Simulation summary

Calculations on S on N's site with added H near the interface of Si3N4 on the polar faces of GaN (at a depth of 3.9 Å in GaN, measured from interface 1 between its Ga face (0001) and Si3N4) with TASK (remark: one site in one model; a metastable level in HSE06; the same calculation in HSE06 missed its lab check) yield a transition level above valence band of GaN (+2/+1) of 2.89 eV and a transition level above valence band of GaN (+1/0) of 1.47 eV.